aqueous [Cu(NH3)(H2O)2]⁺, distorted T-shaped, singlet by B3LYP-D4/C-PCM with no outer waters => Cu–NH3 bond length 1.941 angstrom, length of the shortest Cu–OH₂ bond 1.978 angstrom, greatest copper–oxygen bond length to an aqua ligand 2.330 angstrom